GGA-PBEsol predicts that Pb₂ZrTiO₆ (R3m, No. 160) has an ε(0) of 140.4. In the lab, PbZr0.5Ti0.5O3 (alloy) shows a static permittivity of 1800.

r²SCAN predicts that Ti₆GaSb (P6̄m2, No. 187) (at 7.5 GPa) has an average volume per atom of 16.1 Å³ per atom.

MACE-MPA-0 (machine-learned potential) predicts that MnNiAl₂ (P4/mmm, No. 123) has an average volume per atom of 12.6 Å³ per atom.

SevenNet-0 (machine-learned potential) gives HfZrGeSiO8 (I-4) a heat of formation of -2.84 eV atom⁻¹.

GGA-PBE gives SiSBr₂ (C2/m, No. 12) (remark: doubtful: it includes the strain energy of another functional's geometry) a heat of formation of -0.11 eV atom⁻¹.

DFT-LDA gives HfPtSe2Te2 (Pm) (-4.5% biaxial strain in the (100) plane) a density of states N(E) averaged over approximately E_F ± 0.2 eV of 0.340 states/eV per atom.

GGA-PBEsol gives MgAl (P2/m) (-0.5% uniaxial strain along [001]) a longest Mg–neighbour distance in the first coordination sphere of 3.513 Å and a mean ε_trans of 0.163 %.

GGA-PBEsol predicts that ordered ZnS₀.₅Se₀.₅ (R3̄m, No. 166) has an average volume per atom of 17.1 Å³ per atom.

SevenNet-0 (machine-learned potential) predicts that Ta₃Ru₈Al (R3m, No. 160) (remark: without LO-TO splitting) has a highest-frequency Γ mode without LO–TO splitting of 366 cm^-1.

GGA-PBE gives Y3Mn2Sn2 (Pbcm) a length of lattice vector a of 6.000 Å, a unit-cell edge length b of 8.122 Å and a c lattice constant of 13.63 Å.

vdW-DF-C09 predicts that ordered W₀.₂₅Mo₀.₇₅S₂ (Imm2, No. 44) (+0.5% biaxial strain in the (010) plane) (remark: doubtful) has a conduction-band effective mass of 0.60 m0.

GGA-PBEsol gives ZrNF (F4̄3m, No. 216) a theoretical E_g^dir of 3.752 eV.